When brittle cleavage on a (10-10) plane containing an interstitial oxygen layer in tantalum(III) nitride (P-6m2, No. 187) (WC prototype, O coverage 2.95 nm⁻², i.e. 1 O per 4 primitive in-plane cells, charge-neutral supercell, cut through an interplanar gap of 1.70 Å, one face N-terminated and the other Ta-terminated) is calculated with RPBE on rescaled r2SCAN geometries (remark: not checked against measurements; may be of another magnetic state), the change in unrelaxed cleavage energy per O atom with respect to the pristine crystal is -2.72 eV, the critical stress σc for rigid cleavage, estimated at the r²SCAN peak-stress opening is 44.9 GPa and the relative change in maximum cleavage stress with respect to the pristine crystal, estimated at the separation where the r²SCAN traction peaks is -18.9 %.